Computed values

compound; symmetry; system; theory; figure of merit zT at 600 K and optimal electron doping, with κl scaled from its 300 K value
Cd₃ZnSe₄; P-43m; -; derived from AMSET without the carriers' screening of phonons (r²SCAN's bands fitted to HSE06's, with spin-orbit coupling), and from the phonons' Boltzmann equation (r²SCAN+rVV10); 0.105
AgZn₂GaSe₄; I-42m; -; derived from AMSET without the carriers' screening of phonons (r²SCAN's bands fitted to HSE06's, with spin-orbit coupling), and from the phonons' Boltzmann equation (r²SCAN); 0.179
AgMgInSe₃; Cm; -; derived from AMSET without the carriers' screening of phonons (r²SCAN's bands fitted to HSE06's, with spin-orbit coupling), and from the phonons' Boltzmann equation (r²SCAN+rVV10); 0.39
SrPdTeO₆; P-31c; temperature: 600, bands: hse06, carriers: electrons, doping: 19; derived from AMSET without the carriers' screening of phonons (r²SCAN's bands fitted to HSE06's, with spin-orbit coupling), and from the phonons' Boltzmann equation (r²SCAN+rVV10); 0.0349
Cd4TeSe3; P-43m; -; derived from AMSET without the carriers' screening of phonons (r²SCAN's bands fitted to HSE06's, with spin-orbit coupling), and from the phonons' Boltzmann equation (r²SCAN+rVV10); 0.136
IrSbTe; P2₁3; -; derived from AMSET without the carriers' screening of phonons (r²SCAN's bands fitted to HSE06's, with spin-orbit coupling), and from the phonons' Boltzmann equation (r²SCAN); 0.138
Zn₂TeS; I-42d; temperature: 300; derived from AMSET without the carriers' screening of phonons (r²SCAN's bands fitted to HSE06's, with spin-orbit coupling), and from the phonons' Boltzmann equation (r²SCAN+rVV10); 0.045
Cu₂HgSiSe₂S₂; C2; -; derived from AMSET without the carriers' screening of phonons (r²SCAN's bands fitted to HSE06's, with spin-orbit coupling), and from the phonons' Boltzmann equation (r²SCAN); 0.37
Bi₂Se₂S; Pnma; -; derived from AMSET without the carriers' screening of phonons (r²SCAN's bands fitted to HSE06's, with spin-orbit coupling), and from the phonons' Boltzmann equation (r²SCAN+rVV10); 0.435